Simulation summary

Hf(NH)I + H → Hf(NH) + HI reaction with all species adsorbed on Hf/N-terminated HfN(100) | rev-vdW-DF2 (remark: this method missed its lab check; freeing the products takes more than this barrier; probably too high; only an estimate, as no saddle converged; a reactant or product has no intact minimum) | activation barrier from the separately adsorbed reactants 3.25 eV
zirconium mononitride [Fm-3m, #225], tensile loading in the [210] direction, uniaxial stress state | r²SCAN | strain energy (at 1% tensile strain) 1.5 meV/atom | strain energy (at 2.5% tensile strain) 8.9 meV/atom | strain energy (at 5% tensile strain) 33.6 meV/atom | strain energy (at 7.5% tensile strain) 71.0 meV/atom | strain energy (at 10% tensile strain) 117.6 meV/atom | strain energy (at 12.5% tensile strain) 170.6 meV/atom
V_O–S complex near the a-SiO2/1L-MoS2 interface, a-SiO2 side of interface 1, d = 1.8 Å | HSE06+D3(BJ) (remark: one site in one model; shallow levels aren't counted) | stable charge across the gap of monolayer MoS2 0.00 e
carbon [Fd-3m, #227], point defect Ni_C, charge -1, spin 3/2, about Td symmetry, nucleus: C with 4 C at 1.54 to 1.55 Å, 2.95 Å from the atom with the most spin, mean of 12 alike | DD-PBE0 on HSE06 geometries | isotropic ¹³C hyperfine coupling a 2.25 MHz | axial ¹³C hyperfine coupling b (A∥ = a + 2b) 0.44 MHz | net spin on the atom (in its Voronoi cell) 0.010 electrons
amorphous Si3N4 surface terminated with 4.3 NH2 and 4.3 NH groups per nm², band of the rock of CH3 bonded to N (the 4th highest in wavenumber of 4 such; 5 modes per cell) at the reacting site after the step N-H* + Hf(NMe2)4 → N-Hf(NMe2)3* + HNMe2, cell area 1.2 nm² | r2SCAN+rVV10 (remark: not checked against measurements; one small patch, and a learned potential made the glass; the product may have lower forms) | infrared intensity (per cell, field normal to the surface) 8.1 km/mol
isolated Co adatom on NH-terminated TiN(111) (1 ML NH on the sites of the next N layer) | r2SCAN+rVV10 (remark: this method missed its lab check on barriers; a lower route may have been missed; the adatom is metastable, as it's lower once it enters or rearranges the surface; it may sink or react before it hops; it has partly or wholly broken a bond of the surface; an idealized termination) | hopping diffusion barrier in the easiest direction 0.962 eV
formation of solid Ti5Si3 via 5 Ti(CH3CH(CH3)O)4(g) + 6 SiH3Cl(g) → Ti5Si3(s) + 20 CH3C(CH3)O(g) + 3 SiH2Cl2(g) + 16 H2(g) | r2SCAN+rVV10//rev-vdW-DF2 (remark: this method missed its lab check, putting depositions too far uphill) | electronic reaction energy 31.81 eV | reaction free energy with each gas at 1 bar (200 °C) 8.09 eV | reaction free energy with each gas at 1 bar (300 °C) 3.91 eV | reaction free energy with each gas at 1 bar (400 °C) -0.27 eV
dissociation of adsorbed CH2CHNH2 into CHCHNH2* and H* on Al-terminated Ni2Al3(10-11) | harmonic transition-state theory on RPBE//rev-vdW-DF2 (remark: a much lower path may exist) | log10 of the forward rate constant in s⁻¹ (200 °C) -1.1 | log10 of the forward rate constant in s⁻¹ (300 °C) 1.5 | log10 of the forward rate constant in s⁻¹ (400 °C) 3.3 | log10 of the backward rate constant in s⁻¹ (300 °C, per site at unit coverages) 3.1 | log10 of the reaction probability per collision from the gas (300 °C) -3.9
fluorinated (111)-oriented bixbyite In2O3 surface with 3.4 μ-F per nm², Si atom (in C3H9Si; bonded to 3 C, and to F of the surface) of reacted SiMe3Cl (split into C3H9FSi (with F from the slab, with no bond to the surface) and Cl (on In)), coverage = 0.56/nm2 | HSE06 ΔSCF on r2SCAN+rVV10 geometries (remark: its lab check passed, but had no case like this; other products may be lower) | core-level Si 2p3/2 binding energy (from the vacuum level of the adsorbate-free surface, calibrated to one measured line) 107.24 eV
clean AlN(10-10), C atom (in C4H10AlO; bonded to 3 H and Al) of reacted AlMe2(OiPr) (split into C4H10AlO (on Al and N) and CH3 (on Al)), coverage = 0.59/nm2 | HSE06 ΔSCF on r2SCAN+rVV10 geometries (remark: its lab check passed, but had no case like this; other products may be lower) | core-level C 1s binding energy (from the vacuum level of the adsorbate-free surface, calibrated to one measured line) 288.71 eV
La-doped anatase TiO2 with 2 La substituting for Ti and 1 oxygen vacancy per 12 formula units, most favorable arrangement found, P1 symmetry, no external stress, a ≤ b in the ideal anatase frame | r2SCAN+rVV10 (remark: this method missed its lab check; the anatase cell is probably only metastable; the anatase cell is partly reconstructed) | soft-mode frequency along a 215 cm-1 | soft-mode share of the ionic permittivity along c 0.09
an extra Ge atom in amorphous AlN, charge 0, mean over cells' lowest sites | HSE06 on r2SCAN geometries (remark: not checked against measurements; a learned potential made the glass) | solution energy (against a free Ge atom) -1.59 eV